Computed values

Crystal, Space group, Method, Result, observed
tetragonal KN₃, -, r2SCAN meta-GGA, "electronic permittivity 2.48; lowest optical vibration at Γ 103 cm⁻¹; highest vibration at Γ, with the longitudinal shift 2168 cm⁻¹", electronic permittivity = 2.3
KCdScTe3, Cmcm, r2SCAN meta-GGA, "electronic permittivity 7.18; lowest optical vibration 34 cm⁻¹; highest vibration at Γ, with the longitudinal shift 230 cm⁻¹; largest principal refractive index 2.88; largest principal Born charge of Sc 5.03 e", -
TlHgBr₃, "Pnma, #62", r2SCAN meta-GGA, electronic permittivity 5.04, -
CsNiTlAs₂, "Cmcm, #63", r2SCAN meta-GGA, electronic permittivity 13.91, -
Cs₂AgCl, "R-3m, #166", r2SCAN meta-GGA, "electronic permittivity 3.46; lowest optical vibration 43 cm⁻¹; highest vibration at Γ, with the longitudinal shift 134 cm⁻¹; frequency of Ag in step with its own copies 46 cm⁻¹", -
CaTiF₆, "Fm-3m, #225", r2SCAN meta-GGA, "electronic permittivity 2.05; lowest optical vibration at Γ -15 cm⁻¹; highest vibration at Γ, with the longitudinal shift 703 cm⁻¹", -
Co₂(CN₂)₃, "R-3c, #167", r2SCAN meta-GGA, "electronic permittivity 12.25; lowest optical vibration at Γ 91 cm⁻¹; highest vibration at Γ, with the longitudinal shift 2104 cm⁻¹; lowest polar vibration 244 cm⁻¹; static birefringence 2.71", -
Rb₄WRe₂O₁₂, "I-42d, #122", r2SCAN meta-GGA, "electronic permittivity 2.35; lowest optical vibration at Γ -10 cm⁻¹; highest vibration at Γ, with the longitudinal shift 1006 cm⁻¹", -
anti-K2NiF4-type K₄OBr₂, -, r2SCAN meta-GGA, electronic permittivity 2.56, -
K2OSeCl4, P4mm, r2SCAN meta-GGA, "electronic permittivity 2.88; lowest optical vibration at Γ 57 cm⁻¹; highest vibration at Γ, with the longitudinal shift 956 cm⁻¹", -
La₂O₂Se, "I4/mmm, #139", r2SCAN meta-GGA, "electronic permittivity 5.54; lowest optical vibration at Γ 72 cm⁻¹; highest vibration at Γ, with the longitudinal shift 549 cm⁻¹", -
CsPbI3, Cmcm, r2SCAN meta-GGA, electronic permittivity 4.74, -
LiCa₂CuP₂, "Pnma, #62", r2SCAN meta-GGA, "electronic permittivity 9.20; lowest optical vibration at Γ 67 cm⁻¹; highest vibration at Γ, with the longitudinal shift 508 cm⁻¹", -
CsAsF₆, "R-3, #148", r2SCAN meta-GGA, "electronic permittivity 2.00; lowest optical vibration at Γ 67 cm⁻¹; highest vibration at Γ, with the longitudinal shift 722 cm⁻¹", -
hexagonal Li₃Sb, -, r2SCAN meta-GGA, "electronic permittivity 7.16; lowest optical vibration at Γ 58 cm⁻¹; highest vibration at Γ, with the longitudinal shift 426 cm⁻¹; mean frequency of the polar vibrations 215 cm⁻¹", -
LuOAt, Pmmn, r2SCAN meta-GGA, electronic permittivity 4.46, -